Computed values

At the r2SCAN meta-GGA level, an O atom (bonded to 1 In, 1 Ga and 2 Zn; 2.50 Å from the defect) at interstitial H (charge -1; as H on metal; nearest metals Zn at 1.8 Å, In at 1.8 Å, Zn at 3.0 Å, Ga at 3.0 Å and In at 3.0 Å) in amorphous In-Ga-Zn oxide (In:Ga:Zn = 2:1:2) (remark: not checked against measurements; a learned potential made the glass; usually not the lowest form at this charge; includes a lasting rearrangement of the glass; without the cell's charged background, about 0.2 eV higher per unit of positive charge; with the core hole its sign may differ) shows an O 1s XPS binding energy shift (initial-state approximation) referenced to the mean of all O sites in the defect-free film of 0.14 eV and an O 1s binding energy shift in the initial-state approximation, relative to the same atom without the defect of -0.10 eV.
According to r2SCAN meta-GGA, an O atom (bonded to 2 In and 1 Ga; 3.23 Å from the defect) at interstitial H (charge -1; as a hydroxyl; nearest metals In at 2.5 Å, In at 2.7 Å, Ga at 2.9 Å, In at 3.0 Å and Ga at 3.0 Å) in InGaZnO$_4$ in a low-density amorphous state at 5.53 g/cm³ (remark: not checked against measurements; a learned potential made the glass; it may ionize in a larger cell; metals trap two of the electrons, and in HSE06 such forms are almost never as stable as charge +1; without the cell's charged background, about 0.2 eV higher per unit of positive charge; with the core hole its sign may differ) has an O 1s XPS binding energy shift (initial-state approximation) referenced to the mean of all O sites in the defect-free film of -0.07 eV and an O 1s binding energy shift in the initial-state approximation, relative to the same atom without the defect of 0.25 eV.
At the r2SCAN meta-GGA level, an O atom (neighbours Zn at 1.99 Å (which has 4 O), In at 2.14 Å (5 O), In at 2.30 Å (5 O), In at 2.39 Å (4 O); 2.97 Å from the defect) at an O vacancy (charge 0; the missing O was bonded to 3 In and 1 Zn; nearest metals Zn at 1.5 Å, In at 2.0 Å, In at 2.4 Å, In at 2.7 Å and In at 3.4 Å) in amorphous In-Ga-Zn-O (In:Ga:Zn = 3:1:2) (remark: not checked against measurements; a learned potential made the glass; includes a lasting rearrangement of the glass; with the core hole its sign may differ) shows an O 1s XPS binding energy shift (initial-state approximation) referenced to the mean of all O sites in the defect-free film of -0.14 eV and an O 1s binding energy shift in the initial-state approximation, relative to the same atom without the defect of 0.42 eV.
According to r2SCAN meta-GGA, an O atom (bonded to 1 In and 3 Zn; 3.47 Å from the defect) at an O vacancy holding one H (charge -1; as H on metal; the missing O was bonded to 1 In and 3 Zn; nearest metals Ga at 1.5 Å, In at 1.8 Å, Zn at 2.5 Å, Zn at 2.6 Å and Zn at 3.3 Å) in amorphous In-Ga-Zn-O (In:Ga:Zn = 1:1:4) (remark: not checked against measurements; a learned potential made the glass; metals trap two of the electrons, and in HSE06 such forms are almost never as stable as charge +1; without the cell's charged background, about 0.2 eV higher per unit of positive charge; with the core hole its sign may differ) has an O 1s XPS binding energy shift (initial-state approximation) referenced to the mean of all O sites in the defect-free film of -0.11 eV and an O 1s binding energy shift in the initial-state approximation, relative to the same atom without the defect of 0.10 eV.
According to r2SCAN meta-GGA, an O atom (bonded to 1 In and 2 Zn; to 1 In, 1 Ga and 2 Zn without the defect; 2.49 Å from the defect) at an O vacancy holding two H (charge +2; as one H on metal and a hydroxyl; the missing O was bonded to 2 In, 1 Ga and 1 Zn; nearest metals Zn at 2.0 Å, Ga at 2.1 Å, In at 2.5 Å, In at 2.9 Å and Ga at 3.2 Å) in amorphous In-Ga-Zn oxide (In:Ga:Zn = 1:2:1) (remark: not checked against measurements; a learned potential made the glass; without the cell's charged background, about 0.2 eV higher per unit of positive charge; with the core hole its sign may differ) has an O 1s XPS binding energy shift (initial-state approximation) referenced to the mean of all O sites in the defect-free film of -0.01 eV and an O 1s binding energy shift in the initial-state approximation, relative to the same atom without the defect of 0.04 eV.
At the r2SCAN meta-GGA level, an O atom (bonded to 2 Ga and 2 Zn; 2.81 Å from the defect) at interstitial H (charge -1; as H on metal; nearest metals Ga at 1.6 Å, Zn at 1.9 Å, Zn at 2.6 Å, Ga at 2.7 Å and Ga at 3.1 Å) in amorphous In-Ga-Zn-O (In:Ga:Zn = 1:3:6) (remark: not checked against measurements; a learned potential made the glass; usually not the lowest form at this charge; without the cell's charged background, about 0.2 eV higher per unit of positive charge; with the core hole its sign may differ) shows an O 1s XPS binding energy shift (initial-state approximation) referenced to the mean of all O sites in the defect-free film of 0.34 eV and an O 1s binding energy shift in the initial-state approximation, relative to the same atom without the defect of -0.19 eV.
At the r2SCAN meta-GGA level, an O atom (bonded to 1 In and 2 Ga; 2.44 Å from the defect) at interstitial H (charge +1; as a hydroxyl; nearest metals Ga at 2.5 Å, Zn at 2.5 Å, In at 3.0 Å, Ga at 3.4 Å and In at 3.4 Å) in amorphous In-Ga-Zn-O (In:Ga:Zn = 1:4:1) (remark: not checked against measurements; a learned potential made the glass; without the cell's charged background, about 0.2 eV higher per unit of positive charge; with the core hole its sign may differ) shows an O 1s XPS binding energy shift (initial-state approximation) referenced to the mean of all O sites in the defect-free film of 0.29 eV and an O 1s binding energy shift in the initial-state approximation, relative to the same atom without the defect of 0.04 eV.
According to r2SCAN meta-GGA, an O atom (bonded to 3 In; to 3 In and 1 Zn without the defect; 2.76 Å from the defect) at an O vacancy holding one H (charge +1; as H on metal; the missing O was bonded to 3 In; nearest metals In at 2.0 Å, In at 2.3 Å, In at 2.4 Å, In at 3.1 Å and In at 3.6 Å) in amorphous In-Ga-Zn oxide (In:Ga:Zn = 10:1:1) (remark: not checked against measurements; a learned potential made the glass; without the cell's charged background, about 0.2 eV higher per unit of positive charge; with the core hole its sign may differ) has an O 1s XPS binding energy shift (initial-state approximation) referenced to the mean of all O sites in the defect-free film of 0.04 eV and an O 1s binding energy shift in the initial-state approximation, relative to the same atom without the defect of -0.22 eV.
At the r2SCAN meta-GGA level, an O atom (bonded to 2 In and 2 Zn; 2.95 Å from the defect) at interstitial H (charge +1; as a hydroxyl; nearest metals Zn at 2.5 Å, Zn at 2.6 Å, Ga at 2.7 Å, In at 2.7 Å and In at 2.9 Å) in amorphous In-Ga-Zn oxide (In:Ga:Zn = 2:2:1) (remark: not checked against measurements; a learned potential made the glass; without the cell's charged background, about 0.2 eV higher per unit of positive charge; with the core hole its sign may differ) shows an O 1s XPS binding energy shift (initial-state approximation) referenced to the mean of all O sites in the defect-free film of 0.20 eV and an O 1s binding energy shift in the initial-state approximation, relative to the same atom without the defect of 0.08 eV.
According to r2SCAN meta-GGA, an O atom (bonded to 1 In and 2 Ga; to 2 In and 2 Ga without the defect; 3.99 Å from the defect) at interstitial H (charge +1; as a hydroxyl; nearest metals Ga at 2.5 Å, Ga at 2.7 Å, In at 2.7 Å, In at 2.7 Å and Ga at 2.8 Å) in a-InGaO (In:Ga = 1:1) (remark: not checked against measurements; a learned potential made the glass; without the cell's charged background, about 0.2 eV higher per unit of positive charge; with the core hole its sign may differ) has an O 1s XPS binding energy shift (initial-state approximation) referenced to the mean of all O sites in the defect-free film of -0.03 eV and an O 1s binding energy shift in the initial-state approximation, relative to the same atom without the defect of 0.05 eV.
At the r2SCAN meta-GGA level, an O atom (bonded to 2 In and 2 Zn; 3.02 Å from the defect) at an O vacancy holding one H (charge +1; as H on metal; the missing O was bonded to 3 In and 1 Zn; nearest metals In at 2.0 Å, In at 2.3 Å, In at 2.5 Å, Zn at 2.6 Å and Zn at 2.6 Å) in a-InZnO (In:Zn = 1:1) (remark: not checked against measurements; a learned potential made the glass; without the cell's charged background, about 0.2 eV higher per unit of positive charge; with the core hole its sign may differ) shows an O 1s XPS binding energy shift (initial-state approximation) referenced to the mean of all O sites in the defect-free film of 0.05 eV and an O 1s binding energy shift in the initial-state approximation, relative to the same atom without the defect of 0.20 eV.
At the r2SCAN meta-GGA level, an O atom (bonded to 2 In and 2 Zn; 2.68 Å from the defect) at an O vacancy (charge +2; the missing O was bonded to 2 In, 1 Ga and 1 Zn; nearest metals In at 2.0 Å, Zn at 2.3 Å, Ga at 2.3 Å, In at 2.7 Å and In at 3.4 Å) in amorphous In-Ga-Zn-O (In:Ga:Zn = 4:2:3) (remark: not checked against measurements; a learned potential made the glass; the structure isn't a minimum in HSE06; without the cell's charged background, about 0.2 eV higher per unit of positive charge; with the core hole its sign may differ) shows an O 1s XPS binding energy shift (initial-state approximation) referenced to the mean of all O sites in the defect-free film of 0.34 eV and an O 1s binding energy shift in the initial-state approximation, relative to the same atom without the defect of 0.33 eV.
According to r2SCAN meta-GGA, an O atom (bonded to 1 In, 1 Ga and 2 Zn; 2.84 Å from the defect) at an O vacancy (charge +2; the missing O was bonded to 1 In and 2 Ga; nearest metals In at 2.2 Å, Ga at 2.2 Å, Ga at 2.3 Å, In at 3.4 Å and Zn at 3.4 Å) in amorphous In-Ga-Zn-O (In:Ga:Zn = 2:3:1) (remark: not checked against measurements; a learned potential made the glass; without the cell's charged background, about 0.2 eV higher per unit of positive charge; with the core hole its sign may differ) has an O 1s XPS binding energy shift (initial-state approximation) referenced to the mean of all O sites in the defect-free film of 0.49 eV and an O 1s binding energy shift in the initial-state approximation, relative to the same atom without the defect of 0.34 eV.
According to r2SCAN meta-GGA, an O atom (neighbours Ga at 1.87 Å (which has 4 O), Ga at 1.90 Å (5 O), Ga at 1.93 Å (4 O); 2.35 Å from the defect) at interstitial H (charge -1; as H on metal; nearest metals Ga at 1.7 Å, Ga at 1.8 Å, Ga at 2.3 Å, Ga at 2.8 Å and In at 3.3 Å) in a-InGaO (In:Ga = 1:5) (remark: not checked against measurements; a learned potential made the glass; usually not the lowest form at this charge; without the cell's charged background, about 0.2 eV higher per unit of positive charge; with the core hole its sign may differ) has an O 1s XPS binding energy shift (initial-state approximation) referenced to the mean of all O sites in the defect-free film of 0.01 eV and an O 1s binding energy shift in the initial-state approximation, relative to the same atom without the defect of -0.74 eV.
At the r2SCAN meta-GGA level, an O atom (bonded to 3 Ga; 3.99 Å from the defect) at interstitial H (charge -1; as a hydroxyl; nearest metals Ga at 2.6 Å, Ga at 2.6 Å, Ga at 2.8 Å, Ga at 2.9 Å and Ga at 3.1 Å) in Ga$_2$O$_3$ in the amorphous phase (remark: not checked against measurements; a learned potential made the glass; metals trap two of the electrons, and in HSE06 such forms are almost never as stable as charge +1; includes a lasting rearrangement of the glass; without the cell's charged background, about 0.2 eV higher per unit of positive charge; with the core hole its sign may differ) shows an O 1s XPS binding energy shift (initial-state approximation) referenced to the mean of all O sites in the defect-free film of -0.39 eV and an O 1s binding energy shift in the initial-state approximation, relative to the same atom without the defect of 0.06 eV.
At the r2SCAN meta-GGA level, an O atom (bonded to 1 In and 2 Ga; 3.98 Å from the defect) at interstitial H (charge -1; as a hydroxyl; nearest metals Ga at 2.4 Å, In at 2.8 Å, In at 2.9 Å, In at 3.1 Å and Ga at 3.1 Å) in amorphous In-Ga-Zn-O (In:Ga:Zn = 3:2:1) (remark: not checked against measurements; a learned potential made the glass; metals trap two of the electrons, and in HSE06 such forms are almost never as stable as charge +1; includes a lasting rearrangement of the glass; without the cell's charged background, about 0.2 eV higher per unit of positive charge; with the core hole its sign may differ) shows an O 1s XPS binding energy shift (initial-state approximation) referenced to the mean of all O sites in the defect-free film of 0.27 eV and an O 1s binding energy shift in the initial-state approximation, relative to the same atom without the defect of 0.06 eV.
According to r2SCAN meta-GGA, an O atom (bonded to 4 In; 3.72 Å from the defect) at an O vacancy (charge +2; the missing O was bonded to 3 In and 1 Ga; nearest metals In at 2.2 Å, Ga at 2.3 Å, In at 2.3 Å, In at 2.8 Å and Ga at 3.1 Å) in a-InGaO (In:Ga = 3:1) (remark: not checked against measurements; a learned potential made the glass; without the cell's charged background, about 0.2 eV higher per unit of positive charge; with the core hole its sign may differ) has an O 1s XPS binding energy shift (initial-state approximation) referenced to the mean of all O sites in the defect-free film of 0.12 eV and an O 1s binding energy shift in the initial-state approximation, relative to the same atom without the defect of 0.31 eV.
According to r2SCAN meta-GGA, an O atom (bonded to 4 Zn; to 3 Zn without the defect; 3.64 Å from the defect) at an O vacancy (charge 0; the missing O was bonded to 4 Zn; nearest metals Zn at 1.4 Å, Zn at 1.9 Å, Zn at 1.9 Å, Ga at 3.3 Å and Zn at 3.5 Å) in a-GaZnO (Ga:Zn = 1:5) (remark: not checked against measurements; a learned potential made the glass; with the core hole its sign may differ) has an O 1s XPS binding energy shift (initial-state approximation) referenced to the mean of all O sites in the defect-free film of -0.71 eV and an O 1s binding energy shift in the initial-state approximation, relative to the same atom without the defect of 0.01 eV.
At the r2SCAN meta-GGA level, an O atom (bonded to 1 In and 3 Zn; 3.31 Å from the defect) at interstitial H (charge +1; as a hydroxyl; nearest metals In at 2.5 Å, Zn at 2.5 Å, In at 2.7 Å, In at 2.7 Å and Zn at 2.7 Å) in amorphous In-Ga-Zn-O (In:Ga:Zn = 1:1:2) (remark: not checked against measurements; a learned potential made the glass; without the cell's charged background, about 0.2 eV higher per unit of positive charge; with the core hole its sign may differ) shows an O 1s XPS binding energy shift (initial-state approximation) referenced to the mean of all O sites in the defect-free film of 0.49 eV and an O 1s binding energy shift in the initial-state approximation, relative to the same atom without the defect of 0.12 eV.
According to r2SCAN meta-GGA, an O atom (bonded to 2 In and 2 Zn; 3.08 Å from the defect) at interstitial H (charge -1; as H on metal; nearest metals In at 1.9 Å, Zn at 1.9 Å, Zn at 3.0 Å, In at 3.1 Å and In at 3.3 Å) in amorphous In-Ga-Zn-O (In:Ga:Zn = 5:1:6) (remark: not checked against measurements; a learned potential made the glass; usually not the lowest form at this charge; without the cell's charged background, about 0.2 eV higher per unit of positive charge; with the core hole its sign may differ) has an O 1s XPS binding energy shift (initial-state approximation) referenced to the mean of all O sites in the defect-free film of 0.05 eV and an O 1s binding energy shift in the initial-state approximation, relative to the same atom without the defect of 0.02 eV.
According to r2SCAN meta-GGA, an O atom (bonded to 2 In and 1 Zn; 3.73 Å from the defect) at an O vacancy (charge 0; the missing O was bonded to 1 In, 1 Ga and 1 Zn; nearest metals Ga at 1.4 Å, In at 1.8 Å, Zn at 2.0 Å, In at 3.6 Å and In at 3.8 Å) in amorphous In-Ga-Zn oxide (In:Ga:Zn = 2:1:1) (remark: not checked against measurements; a learned potential made the glass; with the core hole its sign may differ) has an O 1s XPS binding energy shift (initial-state approximation) referenced to the mean of all O sites in the defect-free film of -0.17 eV and an O 1s binding energy shift in the initial-state approximation, relative to the same atom without the defect of 0.05 eV.